{"formula": "amorphous In-Ga-Zn-O (In:Ga:Zn = 3:1:2)", "case": "O atom (bonded to 4 In; to 4 In and 1 Zn without the defect; 3.76 Å from the defect) at an O vacancy (charge +2; the missing O was bonded to 3 In and 1 Ga; nearest metals Ga at 2.2 Å, In at 2.3 Å, In at 2.4 Å, In at 2.5 Å and Zn at 3.2 Å)", "xc": "LAK on r2SCAN geometries", "remark": "such values missed their lab check; a learned potential made the glass", "nuclear quadrupole coupling constant C_Q of ¹⁷O [MHz]": 1.52}
{"formula": "face-centered cubic Al", "case": "nearest-neighbor V_Al–Mg_Al pair, most stable configuration on the diffusion path", "xc": "DFT (PBEsol)", "remark": "a rival form or path lies close; this method missed its lab check", "defect relaxation volume [Å³]": 0.3}
{"formula": "rhombohedral BaTiO3", "case": "Cr_Ba defect, chemical potentials referenced to the elemental phases", "xc": "hybrid DFT (HSE06)", "remark": "a hybrid suits this metal reservoir poorly; not checked against measurements", "defect formation energy at mid-gap [eV]": 3.40, "most stable charge state with the Fermi level at midgap [e]": 1, "defect formation energy at the valence band maximum (q = +4) [eV]": -1.86, "defect formation energy at the valence band maximum (q = +3) [eV]": -1.66, "defect formation energy at the valence band maximum (q = +1) [eV]": 1.25, "defect formation energy at the valence band maximum (q = 0) [eV]": 3.97}
{"formula": "gas-phase dissociative electron attachment e⁻ + GaH3(SMe2) → GaH2(SMe2) + H⁻", "xc": "CCSD(T)//ωB97X-D3(BJ)", "remark": "not checked against measurements", "thermodynamic threshold energy at 0 K [eV]": 2.78}
{"formula": "gaseous W(O)Me", "case": "name: methyloxotungsten", "xc": "ωB97M-V//ωB97X-D3(BJ)", "spin degeneracy of the electronic ground state": 4}
{"formula": "alpha-Al2O3", "case": "nearest-neighbor N_O–C_O pair, charge +3, atom: N with 1 C at 1.29 Å and 3 Al at 1.93 to 2.15 Å, part of the defect", "xc": "r2SCAN ΔSCF", "remark": "such values missed their lab check", "N 1s XPS chemical shift vs. N on the O site (q = -1) [eV]": 5.48, "initial-state contribution to the N 1s core-level shift relative to substitutional N on the O site in charge state -1 [eV]": 5.80, "final-state component of the N 1s CLS (vs. N_O with q = -1) [eV]": -0.32}
{"formula": "the reaction SiH3SiH2* → SiH3* + SiH2* on Si-terminated MnP-type RhSi(011) (axes b < a < c)", "xc": "optB88-vdW//rev-vdW-DF2", "remark": "the same calculation in rev-vdW-DF2 missed its lab check; an adsorbate has partly split; the saddle has no imaginary mode on a rigid slab; the saddle is mainly another motion than the bond's breaking", "activation energy (E_a) relative to the adsorbed reactant state [eV]": 0.46}
{"formula": "Rh2Al9", "sg": "P21/c, #14", "case": "relaxed using the r2SCAN functional, a the shortest axis and c the longest", "xc": "LAK", "product of bulk resistivity and electron mean free path ρ_0λ (constant λ, conductivity averaged over directions) [×10⁻¹⁶ Ω m²]": 25.7}
{"formula": "fluorite-type CoSi2", "sg": "Fm-3m", "case": "Fe on Co's site", "xc": "DFT (r2SCAN)", "remark": "not checked against measurements", "defect relaxation volume [Å³]": 0.7, "strain derivative of the formation energy under tensile biaxial strain in the (001) plane [meV/%]": -7, "dE_f/dε (uniaxial stress ∥ [100], tensile ε > 0) [meV/%]": -2}
{"formula": "amorphous HfO2 with 6.7 OH/nm²", "case": "reaction O-H* + BuCCH → O-(BuCCH·H)* (BuCCH = 1-hexyne), lateral cell area: 1.19 nm²", "xc": "r2SCAN+rVV10", "remark": "this method missed its lab check on barriers; a lower path may exist; one patch of a glass that a learned potential made", "ΔE‡ (from the adsorbed state) [eV]": 1.58, "E_TS relative to the separated reactants [eV]": 0.59}
{"formula": "β-Ga2O3", "sg": "C2/m, #12", "case": "migration of the Ni interstitial, path: the lowest for long-range travel along one line, charge +1", "xc": "DFT (r2SCAN)", "remark": "a rival form or path lies close; the supercell may bias an open shell's anisotropy; not checked against measurements", "dE_m/dε for in-plane biaxial strain, (001) plane (ε > 0 in tension) [meV/%]": 6, "strain derivative of the migration barrier for uniaxial stress along [100] (tensile strain positive) [meV/%]": -4}
{"formula": "gaseous Pt(MeCp)Me2", "case": "name: dimethyl(methylcyclopentadienyl)platinum", "xc": "ωB97M-V//ωB97X-D3(BJ)", "cation energy change on optimisation from the neutral molecule's geometry [eV]": -0.31, "ΔE for anion relaxation from the neutral equilibrium structure [eV]": -0.32}